Simulation summary

compound	space group	system	method	remark	result
MnNi4Ge	C2/m	(100) surface, 11.2 Å film	PBEsol	-	DOS near E_F (about ±0.2 eV) 0.894 states/eV per atom; spin polarization around the Fermi energy 1.31 %; largest on-site spin moment 2.983 Bohr magnetons
(101) W2Co surface	I4/mcm, no. 140	11.1 Å thick film	PBEsol	-	DOS near E_F (about ±0.2 eV) 1.028 states/eV per atom
(110) IrNi4Zn5 surface	P4/mmm, no. 123	6.2 Å thick film	BEEF-vdW	doubtful	DOS near E_F (about ±0.2 eV) 0.628 states/eV per atom
nickel phosphorus triselenide	R-3, no. 148	-	rev-vdW-DF2	not the ground state	DOS near E_F (about ±0.2 eV) 0.708 states/eV per atom; spin polarization around the Fermi energy 7.19 %; largest on-site spin moment 0.519 Bohr magnetons
HfTaGe	P4/nmm, no. 129	-	PBEsol	-	DOS near E_F (about ±0.2 eV) 0.395 states/eV per atom
(100) MgNiSi surface	P4/nmm, no. 129	7.7 Å thick film	LDA	-	DOS near E_F (about ±0.2 eV) 0.468 states/eV per atom
FePt5Zn4	P4/mmm	(101) surface, 11.1 Å film	HSE12	-	DOS near E_F (about ±0.2 eV) 0.202 states/eV per atom; spin polarization around the Fermi energy -5.70 %; largest on-site spin moment 3.545 Bohr magnetons
(001) HfCrP surface	Pnma, no. 62	7.5 Å thick film	r2SCAN	doubtful	DOS near E_F (about ±0.2 eV) 0.536 states/eV per atom; spin polarization around the Fermi energy 24.03 %; largest on-site spin moment 2.406 Bohr magnetons